DFT results

[r²SCAN+rVV10] Sc5AsTe5(010) [C2/m], top layer Sc5AsTe5, then Sc5AsTe5: mean in-plane tensile surface stress = 1.2 N/m
[r2SCAN meta-GGA] Nb4Fe2N [Fd-3m], (110) surface, ending in Fe over 2 Nb and, on the other side, ending in Nb3Fe2N over Fe: avg. surface energy γs = 2.70 J m⁻², isotropic part of the mean tensile surface stress = 2.6 N/m
[r2SCAN meta-GGA] Mo2ZnBaO8(10-12) [P-3m1], top layer a half-occupied layer of O, then a half-occupied layer of O and MoO2: surface energy γ = 0.36 J m⁻²
[HSE06 hybrid DFT] La5O2NS4 [C2/m], (201) surface, ending in S over O, from the bulk band edges: IP = 5.39 eV